r2SCAN predicts that Zr at the Nb position (next to 3 C and 3 N) in TaNb$_{2}$CN$_{2}$ in P$\bar{6}$m2, hexagonal (1 of 16 replaced) has a substitution energy of -0.58 eV. r2SCAN predicts that Ni substituting for Rh (next to 4 Mg, 6 Rh and 4 Ti) in MgTi2Rh3 in P4/mmm (1 in 12) has a lattice constant a of 3.100 Å, a lattice constant c of 9.231 Å, a mean distance from the doped site to its 14 nearest neighbours of 2.853 Å and a change in volume per atom of -0.413 %. MACE-MPA-0 (machine-learned potential) gives the (100) surface of Ba2TbNbO6 in I4/m (8.9 Å film) a surface energy of 0.95 J/m2. PBEsol predicts that the (110) surface of Mg$_{2}$Ga$_{2}$Al$_{3}$ in C2/m, monoclinic (film 11.2 angstroms in thickness) has a theoretical band gap of 0.00 eV. BEEF-vdW gives Ru substituting for Fe (next to 6 Fe and 6 Ni) in Fe2PtNi5 in R3m (12.5% Ru) a density of states within about 0.4 eV of the Fermi level of 1.246 states/eV per atom, a spin polarisation near the Fermi level of -54.69 %, a net spin moment of the cell of 33.59 μB and a largest spin moment on one atom of 2.765 μB. LDA gives a neutral Ag-site vacancy (site 2 of 4) in AgAl in I4mm, tetragonal (supercell of 24 atoms, under aluminum-rich conditions) (remark: doubtful: it includes the strain energy of another functional's geometry) a formation energy of 0.87 eV. LDA predicts that Co2PdSi2 in P4/mbm has a density of states within about 0.2 eV of the Fermi level of 0.549 states/eV per atom. PBEsol gives vanadium at the Sn position in dicalcium stannate in Imma, orthorhombic (1 of 4 replaced) a substitution energy of -1.63 eV.